Simulation summary

When monoclinic Sc$_{5}$Se$_{8}$ (20$\bar{1}$) (C2/m) (a half-occupied layer of Sc termination above 3 Se) is calculated with r2SCAN+rVV10, the work function Φ is 4.94 eV. When rhombohedral Zr$_{5}$C$_{3}$As$_{2}$ (0001) (R$\bar{3}$m) (a half-occupied layer of As termination above Zr and C) is calculated with r2SCAN, the work function Φ is 5.57 eV. We ran r2SCAN on tetragonal Ga$_{4}$Ti$_{2}$Sc (110) (I4/mmm) (ScGa$_{2}$ termination above Ga) and found that its work function Φ is 4.25 eV. We ran r2SCAN on tetragonal ordered Ta$_{0.5}$Nb$_{2.5}$Sb (101) (P$\bar{4}$m2) (2 Sb termination above 2 Nb) and found that its work function Φ is 4.39 eV. When orthorhombic Ru$_{3}$W (001) (Pmmn) (2 Ru termination above WRu) is calculated with r2SCAN, the work function Φ is 4.70 eV. When body-centered cubic vanadium (110) (V termination above V) is calculated with r2SCAN, the work function Φ is 4.87 eV. Experimentally, V (Im-3m) has a work function of 4.11 eV (approximate, photoelectric threshold). When tetragonal RuTiYSi$_{2}$ (101) (I$\bar{4}$m2) (Y termination above Ru) is calculated with r2SCAN, the work function Φ is 2.82 eV. We ran r2SCAN on hexagonal CuScSi (10$\bar{1}$0) (P$\bar{6}$2m) (Cu termination above Si) and found that its work function Φ is 4.42 eV. We ran r2SCAN on hexagonal MnZr$_{6}$Te$_{2}$ (11$\bar{2}$0) (P$\bar{6}$2m) (Zr termination above 2 Zr) and found that its work function Φ is 3.36 eV. We ran r2SCAN on rhombohedral ordered ScTe$_{0.5}$Se$_{0.5}$ (10$\bar{1}$1) (R3m) (Se termination above Sc) and found that its work function Φ is 4.06 eV. We ran r2SCAN on orthorhombic CoLuC$_{2}$ (111) (Amm2) (C termination above C and Lu) and found that its work function Φ is 4.01 eV. We ran r2SCAN on the (101) surface of DyCr4Al8 (I4/mmm) (ending in half a plane of Al over Al and Cr2Al2) and found that its work function Φ is 4.37 eV. When half-Heusler yttrium platinum antimonide (311) (Pt termination above Sb) is calculated with r2SCAN, the work function Φ is 4.53 eV. When tetragonal Ta$_{4}$ScC$_{4}$ (310) (I4/m) (Ta termination above ScTa$_{2}$C$_{4}$) is calculated with r2SCAN, the work function Φ is 3.61 eV. We ran r2SCAN on K2NiF4-type RuBa$_{2}$O$_{4}$ (101) (I4/mmm) (a half-occupied layer of Ba termination above O) and found that its work function Φ is 1.26 eV. We ran r2SCAN on the (001) surface of GdZnSn2 (P4/nmm) (ending in Gd over Sn) and found that its work function Φ is 2.84 eV. When the (101) surface of ScCu2 (I4/mmm) (ending in Cu over Cu) is calculated with r2SCAN, the work function Φ is 4.15 eV. We ran r2SCAN on the (100) surface of La3Si2 (P4/mbm) (ending in La over Si) and found that its work function Φ is 2.63 eV. When tetragonal InNi$_{5}$P (101) (P4/mmm) (Ni termination above Ni and InP) is calculated with r2SCAN, the work function Φ is 4.42 eV. We ran r2SCAN+rVV10 on the (10-11) surface of Pd2Te3 (P-3m1) (ending in half a plane of Pd over Te, Te, Pd and Te) and found that its work function Φ is 4.91 eV. When the (10-10) surface of ErPdSn (P-62m) (ending in ErPdSn over Sn) is calculated with r2SCAN, the work function Φ is 4.02 eV. We ran r2SCAN on the (1-10) surface of BaFe2IrO6(O2) (P-1) (ending in O over O) and found that its work function Φ is 5.29 eV. We ran r2SCAN on orthorhombic PtTiSi (100) (Pnma) (Ti termination above Pt) and found that its work function Φ is 3.12 eV. We ran r2SCAN on δ3-molybdenum mononitride (0001) (3 N termination above 4 Mo) and found that its work function Φ is 6.23 eV. Experiment gives MoN (phase not stated) a work function of 5.33 eV (capacitor top electrode material). When tetragonal Fe$_{2}$CaSi$_{2}$ (001) (I4/mmm) (a half-occupied layer of Ca termination above Si) is calculated with r2SCAN, the work function Φ is 2.16 eV. When tetragonal Ag$_{4}$Mg$_{2}$Ba (101) (I4/mmm) (Ba termination above Mg) is calculated with r2SCAN, the work function Φ is 2.06 eV. When the (101) surface of Nb2P5 (Pnma) (ending in half a plane of P over Nb) is calculated with r2SCAN, the work function Φ is 4.60 eV. When a (100) slab of cubic HoB$_{12}$ (holmium dodecaboride) (Fm$\bar{3}$m) (HoB$_{4}$ termination above 4 B) is calculated with r2SCAN, the work function Φ is 3.61 eV. When HoB12 (phase not stated) is measured, the work function is 4.43 eV (compact sample, effective value at 1900 K, thermionic emission). When the (001) surface of Sc2CoAl4Ge2 (I4/mmm) (ending in Sc over Ge) is calculated with r2SCAN, the work function Φ is 3.23 eV. We ran r2SCAN on the (010) surface of CaNi2Al8 (Pbam) (ending in Al over CaAl) and found that its work function Φ is 4.06 eV. We ran r2SCAN+rVV10 on monoclinic Bi$_{5}$Sc$_{6}$Te (10$\bar{1}$) (C2/m) (Bi5Sc6Te termination above Bi5Sc6Te) and found that its work function Φ is 3.91 eV. When triclinic Rh$_{2}$Ca$_{13}$ (10$\bar{3}$) (P$\bar{1}$) (Rh2Ca13 termination above Rh2Ca13) is calculated with r2SCAN, the work function Φ is 2.87 eV.